r2SCAN meta-GGA gives neutral Zr_Pd (site 2 of 2) in tetragonal ZrPd3 (space group I4/mmm) (supercell size: 32 atoms, chemical potential limit: Zr-rich) a defect formation enthalpy ΔHf of -0.1 eV.
HSE06 hybrid DFT predicts that a neutral Se-on-As antisite (site 3 of 3) in Sc6As5Se (space group C2/m) (36-atom cell, from the pure elements) (remark: doubtful: it includes the strain energy of another functional's geometry) has a defect formation enthalpy ΔHf of -0.5 eV.